Calculated properties

| crystal | symmetry | functional | theoretical energy gap [eV] |
|---|---|---|---|
| Li3Ti3Ta5Ir8Si8 | R3m | r2SCAN | 0.69 |
| As2C6Sn2Ta2Ti7 | R-3m | r2SCAN | 0.00 |
| AsLiO6Te | P42nm | DD-r2SCANH with spin-orbit coupling | 3.65 |
| CuIn3Na4S12Sc2Zr | C2/m | HSE06 | 1.45 |
| Ca3In2N3 | I4/mmm | r2SCAN | 0.00 |
| Pd3S4Sr | Pm-3n | HSE06 | 0.00 |
| B6HgMg3O13 | Cm | HSE06 | 4.17 |
| As12Ca12Cu11Rh | P-62m | HSE06 | 0.00 |